At the PET-OMAD-S (machine-learned potential) level, tetragonal ordered Cd₀.₅Zn₀.₅S (I4̄2d) shows a second-order elastic constant C44 of 35.26 GPa, a Voigt-Reuss-Hill Poisson ratio ν_VRH of 0.337, a longitudinal wave speed cL in a polycrystal of 4.674 km/s, a speed of sound (shear waves, polycrystal) of 2.316 km/s and a θD^el of 277.1 K.